First-principles data

hexagonal Li3P (10-10) on SiO2 (100) (P4_32_12) / r2SCAN+rVV10 / minimum distance across the interface d_min: 1.85 Å